{"compound": "CaFe₄(AsO₄)₂(SO₄)₄", "space_group": "Fddd", "method": "hybrid DFT (HSE06)", "calculated electronic band gap [eV]": 3.2}
{"compound": "GeAs", "space_group": "C2/m", "method": "DFT (r2SCAN)", "shear modulus G [GPa]": 12, "modulus of elasticity [GPa]": 31}